DFT results

crystal & case & functional & remark & result \\
\hline
polar dissociation of an isolated SnCl(OH)$_{2}$ molecule to SnCl(OH)⁺ and OH⁻ by electron impact & - & CCSD(T)//ωB97X-D3(BJ) & not checked against measurements & thermochemical threshold energy at 0 K 9.83 eV \\
erbium-doped tetragonal HfO$_{2}$ (space group P42/nmc) with Er on 6.25% of its cation sites and compensating vacancies on 1.56% of its O sites & stress-free, one quasi-random Hf30Er2O63 cell & DFT-LDA & not checked against measurements; 4f levels left out & calculated band gap (counting any defect levels) 4.28 eV \\
the aqueous cleavage of the B-O bond of [B(OH)F2-OSiH3]⁻ (a cluster model of borosilicate glass) by HF2⁻ & 3 further explicit waters, etchant at 1 mol/L, dissociative path & DLPNO-CCSD(T)/CBS//B3LYP-D4 plus ωB97M-V/SMD solvation & this method missed its lab check; the change with temperature is unreliable; continuum solvation is poor at so high a charge; rough, as its top isn't a saddle & log10 of the Eyring rate per bond in s⁻¹ (80 °C, 1 mol/L of etchant) -1.7 \\
gas-phase dissociative ionization e⁻ + ZnCl(OMe) → Zn(OMe) + Cl⁺ + 2 e⁻ & - & ωB97M-V//ωB97X-D3(BJ) & not checked against measurements & thermochemical threshold energy at 0 K 17.47 eV \\